Computed values

When TiWO5 (space group Pmn2_1) (at 15 gigapascals) is calculated with r2SCAN, the mean atomic volume is 12.2 Å³/atom.